Simulation summary

r2SCAN+rVV10 run on Si46N32C26H28 model of a-SiCN:H at 21 at% H, reaction Si-H + H2 → Si-H + H2 of one molecule with one Si-H bond, at one 1.49 Å bond picked for a low transition state, with the attacked Si bonded to 1 H, 1 N and 2 C, and the leaving H to 1 Si, with the molecule beside it, before it reacts (remark: the glass is a bond-switching model) finished: d(Si–H) between the attacked and leaving atoms = 1.49 angstrom, distance of the molecule's attacking hydrogen atom from the attacked silicon atom = 4.54 angstrom, attacking hydrogen–transferred hydrogen separation = 0.75 angstrom, leaving-H to transferred-H distance = 3.13 angstrom